Simulation summary

fcc palladium, -1% biaxial strain in the (001) plane by GFN1-xTB (tight binding) → energy relative to the unstrained cell -0.147 meV/atom, mean in-plane stress, positive in tension -0.169 GPa
wurtzite MgO [P63mc], -2% biaxial strain in the (10-10) plane by PET-OMAD-S (machine-learned potential) → energy relative to the unstrained cell 4.117 meV/atom, mean in-plane stress, positive in tension -2.735 GPa
rhombohedral Bi$_{3}$Se$_{4}$ [R-3m], +1.6% uniaxial strain along [1-100] by r2SCAN+rVV10 (remark: doubtful) → energy relative to the unstrained cell 0.020 meV/atom
hexagonal-diamond germanium, -0.8% biaxial strain in the (10-10) plane by LDA → energy relative to the unstrained cell 1.506 meV/atom, mean in-plane stress, positive in tension -1.336 GPa
orthorhombic lithium metatitanate [Immm], +3.38% shear strain between [001] and [100] by PBE → energy relative to the unstrained cell 0.951 meV/atom, shear stress 0.966 GPa
rock-salt lanthanum monoarsenide, +4.5% biaxial strain in the (001) plane by vdW-DF-cx → energy relative to the unstrained cell 56.42 meV/atom, mean in-plane stress, positive in tension 6.138 GPa
Li2ZnSnS4 [I-42m], +1.5% uniaxial strain along [100] by PBE → energy relative to the unstrained cell 0.479 meV/atom, uniaxial stress, positive in tension 0.476 GPa
trigonal Te [P3221], +2.4% uniaxial strain along [0001] by r2SCAN+rVV10 → energy relative to the unstrained cell 2.913 meV/atom, uniaxial stress, positive in tension 1.182 GPa
rhombohedral PtRh [R-3m], -1.6% biaxial strain in the (0001) plane by r2SCAN (remark: doubtful) → energy relative to the unstrained cell 11.11 meV/atom
Al12Sb3PAs8 [Cm], +1% biaxial strain in the (001) plane by PET-OMAD-S (machine-learned potential) → energy relative to the unstrained cell 1.675 meV/atom, mean in-plane stress, positive in tension 1.097 GPa
MoP [P-6m2], -2.25% biaxial strain in the (0001) plane, other dimensions held by CHGNet 0.3.0 (machine-learned potential) → energy relative to the unstrained cell 17.12 meV/atom, mean in-plane stress, positive in tension -8.952 GPa
rhombohedral Zr$_{3}$Hf$_{2}$C$_{5}$ [R-3m], -1.5% uniaxial strain along [1-100], other dimensions held by PET-OMAD-S (machine-learned potential) → energy relative to the unstrained cell 3.664 meV/atom, uniaxial stress, positive in tension -6.325 GPa
trigonal AlGaInSb$_{3}$ [P3m1], +2.25% uniaxial strain along [1-100] by PET-OMat-S (machine-learned potential) → energy relative to the unstrained cell 3.051 meV/atom, uniaxial stress, positive in tension 1.355 GPa
monoclinic Sn$_{4}$Ni$_{3}$ [C2/m], +1% uniaxial strain along [010] by PET-MAD-S 1.6 (machine-learned potential) → energy relative to the unstrained cell 0.535 meV/atom, uniaxial stress, positive in tension 0.983 GPa
orthorhombic AlInAsP [Pmm2], +1% uniaxial strain along [100] by PBEsol → energy relative to the unstrained cell 0.719 meV/atom, uniaxial stress, positive in tension 0.938 GPa
Heusler Zn$_{2}$CuAu [Fm-3m], +1% uniaxial strain along [111] by PBE (remark: doubtful) → energy relative to the unstrained cell -0.016 meV/atom, uniaxial stress, positive in tension 0.650 GPa
marcasite-type FeSe2 [Pnnm], -1.2% uniaxial strain along [010] by LDA (remark: doubtful) → energy relative to the unstrained cell 2.374 meV/atom, uniaxial stress, positive in tension -4.073 GPa
rhombohedral Al$_{10}$CoTa [R-3], -2.4% biaxial strain in the (0001) plane by EAM (force field) (remark: doubtful: it relaxed to a cell whose proportions differ from the given one's by over 8%) → energy relative to the unstrained cell 11.32 meV/atom, mean in-plane stress, positive in tension -4.862 GPa
zircon lutetium vanadate, +3% uniaxial strain along [001] by PET-OMat-S (machine-learned potential) → energy relative to the unstrained cell 7.996 meV/atom, uniaxial stress, positive in tension 6.327 GPa
rhombohedral NbTaLi$_{2}$O$_{6}$ [R-3], -1% biaxial strain in the (10-10) plane by MACE-MPA-0 (machine-learned potential) → energy relative to the unstrained cell 2.080 meV/atom, mean in-plane stress, positive in tension -3.041 GPa
InGa4As5 [Imm2], +2% biaxial strain in the (001) plane, other dimensions held by PBE → energy relative to the unstrained cell 7.381 meV/atom, mean in-plane stress, positive in tension 2.389 GPa
orthorhombic Sr$_{10}$Ge$_{3}$Si$_{3}$ [F222], +1.5% biaxial strain in the (100) plane by PBEsol → energy relative to the unstrained cell 3.128 meV/atom, mean in-plane stress, positive in tension 1.071 GPa
monoclinic Co$_{2}$Rh [C2/m], -2% uniaxial strain along [010] by PET-OMat-S (machine-learned potential) → energy relative to the unstrained cell 3.201 meV/atom, uniaxial stress, positive in tension -4.270 GPa
tetragonal InSc$_{2}$YN$_{4}$ [I-4m2], -1.2% biaxial strain in the (110) plane by PBE → energy relative to the unstrained cell 4.629 meV/atom, mean in-plane stress, positive in tension -4.732 GPa
monoclinic In$_{3}$Ga$_{2}$ScN$_{6}$ [C2/m], +3% uniaxial strain along [001] by MACE-MPA-0 (machine-learned potential) → energy relative to the unstrained cell 7.946 meV/atom, uniaxial stress, positive in tension 7.052 GPa
monoclinic Ag$_{4}$NaBr$_{5}$ [C2/m], +2.4% biaxial strain in the (001) plane by MACE-MPA-0 (machine-learned potential) → energy relative to the unstrained cell 3.304 meV/atom, mean in-plane stress, positive in tension 0.802 GPa
tetragonal GeTiO$_{4}$ [P-42$_{1}$m], -1.6% biaxial strain in the (001) plane by rigid-ion Morse (force field) → energy relative to the unstrained cell 7.627 meV/atom, mean in-plane stress, positive in tension -7.952 GPa
monoclinic TiZrHf$_{2}$Si$_{4}$ [Pm], +0.75% shear strain between [010] and [001] by PET-MAD-S 1.6 (machine-learned potential) → energy relative to the unstrained cell 0.346 meV/atom, shear stress 0.936 GPa
trigonal Zn$_{5}$MgO$_{6}$ [P31m], -2.25% biaxial strain in the (0001) plane, other dimensions held by rigid-ion Morse (force field) → energy relative to the unstrained cell 13.43 meV/atom, mean in-plane stress, positive in tension -8.609 GPa
orthorhombic TiZrSi$_{2}$ [Pmn2$_{1}$], -2.4% biaxial strain in the (001) plane by MACE-MPA-0 (machine-learned potential) → energy relative to the unstrained cell 20.05 meV/atom, mean in-plane stress, positive in tension -8.461 GPa
monoclinic Al$_{12}$As$_{9}$SbP$_{2}$ [Pm], +2.4% biaxial strain in the (010) plane by PBEsol (remark: doubtful: it includes the strain energy of another functional's geometry) → energy relative to the unstrained cell 20.15 meV/atom
antifluorite dilithium telluride, +1.5% uniaxial strain along [001] by PET-MAD-S 1.6 (machine-learned potential) → energy relative to the unstrained cell 0.673 meV/atom, uniaxial stress, positive in tension 0.610 GPa